Within r²SCAN, B on N's site next to interstitial H in h-BN (space group P63/mmc) (at the measured lattice, charge -1, Cs symmetry, atom: the defect's H, with 2 B as neighbours) is found to have an angle between two H–B bonds at the central hydrogen atom of 71 °.